Calculated properties

We ran r2SCAN shifted to the HSE06 gap on Fe2VSe4 (space group Cm) and found that its refractive index at long wavelengths is 4.58, its electronic permittivity is 20.9, its refractive index at 589 nm is 3.42, its birefringence at long wavelengths is 0.718, its birefringence at 589 nm is 0.433 and its onset of direct absorption at 1 per μm is 0.78 eV.
When C8H6FKO3 (space group P21/c) is calculated with r2SCAN+rVV10 shifted to the HSE06 gap, the refractive index at long wavelengths is 1.67, the electronic permittivity is 2.80, the refractive index at 589 nm is 1.71, the birefringence at long wavelengths is 0.176, the birefringence at 589 nm is 0.194 and the Abbe number is 29.
When Ag2CdSBr2 (space group #36) is calculated with r2SCAN+rVV10 shifted to the HSE06 gap, the refractive index at long wavelengths is 2.21, the electronic permittivity is 4.90, the refractive index at 589 nm is 2.35, the birefringence at long wavelengths is 0.106, the birefringence at 589 nm is 0.142 and the onset of direct absorption at 1 per μm is 2.48 eV.
When Tl2HgCl4 (space group #55) is calculated with r2SCAN+rVV10 shifted to the HSE06 gap, the refractive index at long wavelengths is 2.06, the electronic permittivity is 4.24, the refractive index at 589 nm is 2.13, the birefringence at long wavelengths is 0.042, the birefringence at 589 nm is 0.048 and the Abbe number is 20.